Calculated properties

GaAl3N4 [P-43m]; r2SCAN; formation energy: -1.37 eV per atom
CoIrSb6 [Pmmn]; r2SCAN; formation energy: -0.26 eV per atom
Bi2MgTe4 [R-3m, rhombohedral]; HSE06+D3; formation energy: -0.47 eV per atom
ZnNi3O2(SeO3)2 [R-3m, rhombohedral]; r2SCAN+U; formation energy: -1.10 eV per atom
SrAc2MoO6 [P21/c]; r2SCAN; formation energy: -3.05 eV per atom
ZnAuPS4 [I-4, tetragonal]; r2SCAN+rVV10; formation energy: -0.37 eV per atom
Ag4Cd4Ga3AlTe6Se6 [P2, monoclinic]; r2SCAN; formation energy: -0.53 eV per atom
ScMgZr2Tc8 [P3m1]; r2SCAN; formation energy: -0.26 eV per atom
Dy9S8F11 [C2/m]; r2SCAN+rVV10; formation energy: -3.57 eV per atom
WMoN [P-421m, tetragonal]; PBEsol; formation energy: -0.35 eV per atom
1T-zirconium diselenide; optB86b-vdW; formation energy: -1.37 eV per atom
CsHf3Sb5 [P6/mmm, hexagonal]; r2SCAN; formation energy: -0.45 eV per atom
La3Sc5O12 [Ia-3d, cubic]; HSE06; formation energy: -3.62 eV per atom
YAlN2 [I-42d, tetragonal]; r2SCAN; formation energy: -1.54 eV per atom
Na7ScSe2 [R-3m, rhombohedral]; r2SCAN; formation energy: -0.71 eV per atom
Li5MgN4 [P4/m, tetragonal]; r2SCAN; formation energy: -0.27 eV per atom
Mg2ZnAs2 [Fdd2, orthorhombic]; r2SCAN+rVV10; formation energy: -0.54 eV per atom
ZnInAlGeN4 [I-4, tetragonal]; r2SCANh; formation energy: -0.59 eV per atom
KCaH3 [Pnma]; r2SCAN; formation energy: -0.49 eV per atom
InSbS3 [R3m, rhombohedral]; r2SCAN+rVV10; formation energy: -0.50 eV per atom
LiMg2B4 [R-3m]; rev-vdW-DF2; formation energy: -0.08 eV per atom
NaSiB3 [Pnma]; r2SCAN; formation energy: -0.01 eV per atom
ReCuAl2 [I-4m2]; r2SCAN; formation energy: -0.20 eV per atom
PbSc2S4 [Pnma, orthorhombic]; r2SCAN; formation energy: -1.76 eV per atom
CuNO3 [Pnma]; HSE06+D3; formation energy: -0.22 eV per atom
PtP2S6 [C2, monoclinic]; r2SCAN+rVV10; formation energy: -0.30 eV per atom
Zn2SnGeP4 [I-4]; r2SCAN; formation energy: -0.28 eV per atom
CuSiPS [P3m1, trigonal]; r2SCAN+rVV10; formation energy: -0.41 eV per atom
Nb4CoGe [P4/mcc, tetragonal]; r2SCAN; formation energy: -0.27 eV per atom
Ga2Ge3Se [I-4m2, tetragonal]; r2SCAN+rVV10; formation energy: -0.21 eV per atom
ZnMn2WN4 [I-4]; HSE06; formation energy: -0.46 eV per atom
PbCdTeSe [R3m, rhombohedral]; HSE06+D3; formation energy: -0.50 eV per atom